formula, symmetry, functional, result
Sc₃HgO (scandium mercury oxide), "Pm3̄m, cubic", r2SCAN meta-GGA, Sc 3d PDOS at E_F (states/eV/Sc atom) 0.69; Hg 5d PDOS at E_F (states/eV/Hg atom) 0.045; O 2p PDOS at E_F (states/eV/O atom) 0.022
Ba2ScGeO6, Fm-3m, r2SCAN meta-GGA, absorptive part of the interband relative permittivity at 3 eV 0.01; absorptive part of the interband relative permittivity at 5 eV 0.00